Task: estimate the DFT (r2SCAN) result for substitutional Ta on the Co site at the coincidence-site interface of Si-terminated CoSi2(111) and N-terminated WC-structured TaN(0001) (most stable site, one solute atom per 0.86 nm², matched at 7:12 surface cells, rotated by 10.9°, TaN strained by -2.2% and -2.2%) (remark: an idealized interface, with no sites tried inside the TaN; a lower structure may exist; the clean interface may be only metastable).
Answer: shortest Ta-N distance from the solute 2.00 Å, shortest Ta-Si distance from the solute 2.50 Å, net atomic charge of the Ta solute (Bader) 1.56 e and Voronoi cell volume of the Ta solute 12.1 Å^3